Simulation summary

When MgSnSbAs (Cc) is calculated with HSE06, the formation energy from the elements is -0.30 eV/atom.
When PtAuAl (Cmmm) (1 + 1 superlattice) is calculated with HSE06, the formation energy from the elements is -0.66 eV/atom.
When monoclinic HfTiZr$_{2}$S$_{2}$Se$_{6}$ (Pm, No. 6) ((1,1) superlattice) is calculated with SevenNet-0+D3(BJ) (machine-learned potential), the formation energy from the elements is -1.36 eV/atom.
We ran r²SCAN on Ca2Ba2SeSTe2 (P-1) (2 + 2 superlattice) and found that its formation energy from the elements is -2.15 eV/atom.